| compound | symmetry | system | method | E(ε) − E(0) [meV per atom] | average in-plane normal stress (+ tensile, − compressive) [GPa] |
|---|---|---|---|---|---|
| orthorhombic YRuIr | Imma | biaxially strained by -2.4% in the (001) plane | GGA-PBEsol | 15.14 | -5.851 |